## TiVWSi6 (Fmm2)
PET-MAD-S 1.6 (machine-learned potential) results
ΔE_f: -0.36 eV/atom

## BaTiS3 (#99)
SOGGA results
remark: doubtful
ΔE_f: -1.69 eV/atom